According to r²SCAN ΔSCF on r²SCAN+rVV10 geometries, a surface Hf atom (bonded to 6 O, and to O of the adsorbate; 1.6 Å below the adsorbate-free surface's top heavy atom) beside the adsorbed product of the step O-H* + VOCl3 → O-VOCl2* + HCl on hydroxylated monoclinic HfO2(-111), with 2.3 terminal OH and 2.3 bridging OH per nm² (coverage 0.76 per nm²) (remark: its lab check passed, but had no case like this; its calibration, in a metal, may not carry over; the product may have lower forms; less sure for a transition metal in a compound) has a core-level Hf 4f7/2 binding energy (from the vacuum level of the adsorbate-free surface, calibrated to one measured line) of 21.44 eV.